With LAK ΔSCF on r²SCAN geometries, we obtain for a Zn atom (neighbours O at 1.94, 1.96, 1.99 and 2.12 Å; nearest metal Zn at 3.07 Å; 2.71 Å from the defect) at interstitial H (charge +1; as a hydroxyl; nearest metals In at 2.6 Å, Zn at 2.7 Å, Zn at 2.7 Å, Zn at 2.7 Å and Ga at 3.3 Å) in a-InGaZnO4 at a low density of 5.24 g/cm³ (remark: not checked against measurements; a learned potential made the glass; without the cell's charged background, about 0.2 eV higher per unit of positive charge) a Zn 2p core-level binding energy shift relative to the Zn average in the defect-free film of 0.18 eV.